{"compound": "monoclinic C16H12Cl4N2", "space_group": "P2_1/c", "method": "r2SCAN+rVV10", "number of 2p electrons per carbon atom in filled states": 2.7, "C 2p-band center vs. VBM (occupied states) [eV]": -5.03, "number of 1s electrons per hydrogen atom in filled states": 0.7, "H 1s-band center vs. VBM (occupied states) [eV]": -5.64, "number of 2p electrons per nitrogen atom in filled states": 3.6, "N 2p-band center vs. VBM (occupied states) [eV]": -3.08}
{"compound": "tetragonal magnesium copper phosphide MgCu4P3", "space_group": "P4/mmm", "method": "DFT-r2SCAN", "absorptive part ε2 of the interband dielectric function averaged from 800 to 2500 nm": 13}
{"compound": "tetragonal intermetallic Ca3VPd12", "space_group": "P4/mmm", "method": "DFT-r2SCAN", "number of 3d electrons per vanadium atom in filled states": 3.6, "vanadium 3d band centre (filled states only, Fermi level at zero) [eV]": -2.04, "number of 4d electrons per palladium atom in filled states": 9.5, "palladium 4d band centre (filled states only, Fermi level at zero) [eV]": -2.45}
{"compound": "triclinic C13H14CuN2O6", "space_group": "P-1", "method": "DFT-HSE06", "computed direct band gap [eV]": 2.39}
{"compound": "tetragonal intermetallic FePt2Zn", "space_group": "P4/mmm", "method": "DFT-r2SCAN", "shortest Fe–Pt bond length [angstrom]": 2.67, "shortest Pt–Zn bond length [angstrom]": 2.67}
{"compound": "triclinic IrSe2Te", "space_group": "P1", "method": "DFT-r2SCAN", "elastic stiffness constant C44 [GPa]": 32.0, "elastic stiffness constant C55 [GPa]": 18.1, "elastic stiffness constant C66 [GPa]": 22.8, "elastic stiffness constant C14 [GPa]": -1.2, "elastic stiffness constant C15 [GPa]": -0.5, "elastic stiffness constant C16 [GPa]": 13.2}
{"compound": "orthorhombic strontium platinum silicide SrPtSi2", "space_group": "Cmcm", "method": "DFT-r2SCAN", "elastic stiffness constant C44 [GPa]": 58.4, "elastic stiffness constant C55 [GPa]": 42.9, "elastic stiffness constant C66 [GPa]": 55.3}
{"compound": "tetragonal GeIr2SiY", "space_group": "P4/nmm", "method": "DFT-r2SCAN", "450 nm reflectance [%]": 45, "550 nm reflectance [%]": 48, "633 nm reflectance [%]": 57, "650 nm reflectance [%]": 57}
{"compound": "YAg3Co4O12", "space_group": "Im-3", "method": "r2SCAN+U", "E_f [eV per atom]": -1.18}
{"compound": "LaSb", "space_group": "P4/mmm", "method": "r2SCAN+rVV10", "free-carrier plasma frequency [eV]": 3.56, "rms electron group velocity at EF [×10⁵ m/s]": 7.06, "bulk resistivity × electron mean free path [×10⁻¹⁶ Ω m²]": 29.3, "ħω_p,min [eV]": 2.33, "largest intraband plasma frequency [eV]": 5.22, "electrical resistivity times electron mean free path (ρ·λ) for transport along the best axis [×10⁻¹⁶ Ω m²]": 15.1}
{"compound": "Ba4Au3Br", "space_group": "Cmmm", "method": "DFT-r2SCAN", "Fermi-level density of states g(EF) in the presence of SOC [per eV per atom]": 0.33}
{"compound": "trigonal potassium thallium cobalt fluoride K3TlCo2F9", "space_group": "P-3m1", "method": "r2SCAN+U", "mn* parallel to the (001) plane [m_e]": 0.56, "electron effective mass along [001] [m_e]": 6.5}
{"compound": "orthorhombic Cu3S2Te2V", "space_group": "Cmm2", "method": "DFT-r2SCAN", "shear modulus G [GPa]": 24.7, "elastic modulus (E) [GPa]": 61.7, "Poisson ratio": 0.25, "mass density [g/cm3]": 5.18, "incompressibility K [GPa]": 40.7, "universal anisotropy index A^U": 0.23}
{"compound": "triclinic magnesium aluminum silicide Mg2AlSi2", "space_group": "P-1", "method": "DFT-r2SCAN", "V/N [Å3/atom]": 18.3}
{"compound": "orthorhombic lanthanum nickel phosphide La2Ni3P", "space_group": "Fmmm", "method": "DFT-r2SCAN", "free-carrier plasma frequency [eV]": 2.37, "rms electron group velocity at EF [×10⁵ m/s]": 2.69, "bulk resistivity × electron mean free path [×10⁻¹⁶ Ω m²]": 26.6, "ħω_p,min [eV]": 2.14, "largest intraband plasma frequency [eV]": 2.49, "electrical resistivity times electron mean free path (ρ·λ) for transport along the best axis [×10⁻¹⁶ Ω m²]": 21.4}
{"compound": "monoclinic B2GdLi3O6", "space_group": "P2_1/c", "method": "DFT-r2SCAN", "E_f [eV per atom]": -2.80}